Calculations on Ga4NP2As (Cm) (-1.2% biaxial strain in the (001) plane) with PBEsol yield an elastic strain energy of 2.814 meV per atom and a mean biaxial stress (tension positive) of -2.094 GPa. Calculations on CaF2-type nickel disilicide (under biaxial strain of +2.4% in the (111) plane) with GFN1-xTB (tight binding) yield an elastic strain energy of 6.406 meV per atom and a mean biaxial stress (tension positive) of 2.609 GPa. With r²SCAN+D3(BJ)-ATM, we obtain for Li5PS (P4/mmm) (+1.6% uniaxial strain along [001]) an elastic strain energy of 0.710 meV per atom and a uniaxial stress (tension positive) of 1.034 GPa. With PBEsol, we obtain for Ag2HgSiSe4 (I-42m) (under +6.75% shear between [110] and [001]) an elastic strain energy of 7.208 meV per atom and a τ_shear of 1.355 GPa. With PET-OMat-S (machine-learned potential), we obtain for TiO (titanium monoxide) (P-62m) ((0001) in-plane biaxial strain of +4.5%, no out-of-plane cell relaxation) an elastic strain energy of 61.39 meV per atom and a mean biaxial stress (tension positive) of 18.63 GPa. With r²SCAN, we obtain for In2AlBAs4 (Amm2) (+2.25% biaxial strain in the (001) plane, other dimensions held) an elastic strain energy of 10.94 meV per atom and a mean biaxial stress (tension positive) of 3.223 GPa. With PBEsol+SOC, we obtain for Th2N2Se (P-3m1) (+2% uniaxial strain along [1-100], other dimensions held) an elastic strain energy of 5.101 meV per atom and a uniaxial stress (tension positive) of 4.085 GPa. With r²SCAN, we obtain for Ga4B2As3Sb3 (P3m1) ((0001) in-plane biaxial strain of +1.5%, no out-of-plane cell relaxation) an elastic strain energy of 4.758 meV per atom and a mean biaxial stress (tension positive) of 2.188 GPa.